Computed values

1. Se vacancy with added 2 F near the interface of amorphous Al2O3 on monolayer WSe2, 1.6 Å into the monolayer WSe2 from interface 1: HSE06+D3(BJ) (remark: one site in one model; the passivant doesn't stay bonded at the defect; not checked against measurements) binding energy (positive if bound) relative to 2 separate atoms of interstitial F 0.1 Å into the amorphous Al2O3 (Fermi level at the CBM of monolayer WSe2) -0.64 eV